DFT results

| Crystal | Case | Theory | Remark | Result |
|---|---|---|---|---|
| fluorinated (-111) facet of m-HfO2 (θ_F = 18.3 nm⁻²) | surface F atom (bonded to Hf, and to B of the adsorbate; 0.5 Å below the adsorbate-free surface's top heavy atom) beside intact adsorbed BF3, 0.76 nm⁻² coverage | PBEsol ΔSCF on r2SCAN+rVV10 geometries | its lab check passed, but had no case like this; the surface is metastable, as it has a lower form; a bond of the surface opens | F 1s binding energy (referenced to the vacuum level of the adsorbate-free surface, calibrated to one measured line) 693.09 eV |
| all-amorphous Al2O3-on-In3GaZn2O8 stack | added F atom (bonded to 1 Ga at 1.90 Å and 1 In at 2.24 Å with an angle of 111°; 1.2 Å into the amorphous In3GaZn2O8 from the interface) at an O vacancy with added F (charge +1; 1.2 Å into the amorphous In3GaZn2O8 from the interface) in a stack | r2SCAN ΔSCF on HSE06 geometries | atoms' shifts narrowly missed their lab check; one small model of the interface | F 1s core level to amorphous In3GaZn2O8 VBM energy separation (calibrated to one measured peak) 683.92 eV |
| fluorinated wurtzite ZnO(10-10) with 11.9 F per nm² | surface F atom (bonded to 3 Zn; 1.2 Å below the adsorbate-free surface's top heavy atom; one of 2 alike) beside reacted HBr (split into Br (on Zn) and H (on O)), 0.75 nm⁻² coverage | HSE06 ΔSCF on r2SCAN+rVV10 geometries | its lab check passed, but had no case like this; the surface is metastable, as it has a lower form; other products may be lower | F 1s binding energy (referenced to the vacuum level of the adsorbate-free surface, calibrated to one measured line) 691.35 eV |
| non-crystalline Al2O3 carrying 7.2 fluorine atoms per nm² of surface | F atom (bonded to C; F-C 1.30 Å; one of 4 alike) of intact adsorbed hexafluorobutadiene, 0.90 nm⁻² coverage | PBEsol ΔSCF on r2SCAN+rVV10 geometries | its lab check passed, but had no case like this; one small patch, and a learned potential made the glass; the surface is metastable, as it has a lower form | F 1s binding energy (referenced to the vacuum level of the adsorbate-free surface, calibrated to one measured line) 694.74 eV |
| AlN(10-10), with one OH on each top Al and one H on each top N | F atom (in F6W; bonded to W; one of 4 alike) of reacted WF6 (turned into F6OW (with O from the slab, on Al)), coverage 1.08 per nm² | HSE06 ΔSCF on r2SCAN+rVV10 geometries | its lab check passed, but had no case like this; the surface is metastable, as it has a lower form; other products may be lower | F 1s binding energy (referenced to the vacuum level of the adsorbate-free surface, calibrated to one measured line) 690.44 eV |
| clean InP(110) surface | F atom (bonded to P of the surface; one of 2 alike) of reacted NF3 (split into N (on In and P), 2 × F (on P) and F (on In)), 0.68 nm⁻² coverage | HSE06 ΔSCF on r2SCAN+rVV10 geometries | its lab check passed, but had no case like this; other products may be lower | F 1s binding energy (referenced to the vacuum level of the adsorbate-free surface, calibrated to one measured line) 690.87 eV |
| bare monoclinic ZrO2(-111) | F atom (bonded to C, and to Zr of the surface; F-C 1.49 Å, F-surface Zr 2.51 Å) of intact adsorbed hexafluorobutadiene, coverage 0.75 per nm² | r2SCAN ΔSCF on r2SCAN+rVV10 geometries | its lab check passed, but had no case like this; at best metastable, as a reacted form is lower | F 1s binding energy (referenced to the vacuum level of the adsorbate-free surface, calibrated to one measured line) 690.66 eV |
| bare β-Ga2O3 (010) surface | F atom (in F3Si; bonded to Si, and to Ga of the surface) of reacted SiF4 (split into F3Si (on Ga and O) and F (on Ga)), 0.73 nm⁻² coverage | r2SCAN ΔSCF on r2SCAN+rVV10 geometries | its lab check passed, but had no case like this; the surface is metastable, as it has a lower form; other products may be lower | F 1s binding energy (referenced to the vacuum level of the adsorbate-free surface, calibrated to one measured line) 693.88 eV |
| all-amorphous HfO2-on-InGaZn4O7 stack | added F atom (bonded to 3 Hf at 2.17 to 2.37 Å; 1.8 Å into the amorphous HfO2 from the interface) at an O vacancy with added F (charge +1; 1.8 Å into the amorphous HfO2 from the interface) in a stack | r2SCAN ΔSCF on HSE06 geometries | atoms' shifts narrowly missed their lab check; one small model of the interface | core-level F 1s binding energy (on a scale that puts the mean O 1s line of the amorphous HfO2 at 531 eV, calibrated to one measured line of each element) 686.94 eV |
| Si(111) with CH3 chemisorbed on all top-layer Si atoms, one per atom | F atom (bonded to C of the surface) of reacted F2 (split into CH3F (with CH3 from the slab, with no bond to the surface) and F (on Si)), 0.87 nm⁻² coverage | r2SCAN ΔSCF on r2SCAN+rVV10 geometries | other products may be lower | F 1s binding energy (referenced to the vacuum level of the adsorbate-free surface, calibrated to one measured line) 691.17 eV |
| pristine Co(0001) | F atom (bonded to 3 Co of the surface; one of 2 alike) of reacted SF4 (split into F2S (on Co) and 2 × F (on Co)), 1.19 nm⁻² coverage | PBEsol ΔSCF on r2SCAN+rVV10 geometries | its lab check passed, but had no case like this; other products may be lower | BE(F 1s) relative to the Fermi edge with single-line experimental calibration 683.84 eV |
| bare hexagonal La2O3(0001) | F atom (bonded to 3 La of the surface; F-surface La 2.51 to 2.62 Å; one of 2 alike) of reacted hexafluorobutadiene (split into 3 × F (on La) and C4F3 (on La and O)), coverage 0.83 per nm² | PBEsol ΔSCF on r2SCAN+rVV10 geometries | its lab check passed, but had no case like this; other products may be lower; a little less sure, as it converged slowly | F 1s binding energy (referenced to the vacuum level of the adsorbate-free surface, calibrated to one measured line) 688.17 eV |
| NH2-, OH- and NH-terminated amorphous Si2N2O (1.7, 3.4 and 3.4 per nm², respectively) | F atom (bonded to Hf; accepting an H bond from O; one of 2 alike) of intact adsorbed HfF4, 0.85 nm⁻² coverage | PBEsol ΔSCF on r2SCAN+rVV10 geometries | its lab check passed, but had no case like this; one small patch, and a learned potential made the glass; the surface is metastable, as it has a lower form | F 1s binding energy (referenced to the vacuum level of the adsorbate-free surface, calibrated to one measured line) 689.80 eV |
| HfO2/SiO2 dielectric stack on the (001) surface of Si0.75Ge0.25 constrained in plane to the Si lattice constant | added F atom (bonded to 1 Si at 1.61 Å; 0.7 Å into the amorphous SiO2 from the Si0.75Ge0.25/SiO2 interface at the channel's lower face) at a Si dangling bond (backed by two Ge and one Si) with added F (charge 0; at the Si0.75Ge0.25/SiO2 interface at the channel's lower face) in a stack | r2SCAN ΔSCF on HSE06 geometries | atoms' shifts narrowly missed their lab check; one small model of the interface; the alloy is an ordered stand-in | fluorine 1s core-electron binding energy (ref. Si0.75Ge0.25 VBM, single-line experimental calibration) 685.75 eV |
| Al2O3/In0.5Ga0.5As(001) stack (As-terminated substrate) | added F atom (bonded to 1 Al at 1.74 Å; 0.1 Å into the amorphous Al2O3 from the interface) at an As dangling bond (backed by one Al, one Ga and one In) with added F (charge -1; spin moment 1 μB; 0.3 Å into the In0.5Ga0.5As from the interface) in a stack | PBEsol ΔSCF on HSE06 geometries | atoms' shifts narrowly missed their lab check; one small model of the interface; the alloy is an ordered stand-in; the mean of any spin-split line; the passivant doesn't stay bonded at the defect; the defect has rebonded away from its first site | fluorine 1s core-electron binding energy (ref. In0.5Ga0.5As VBM, single-line experimental calibration) 684.14 eV |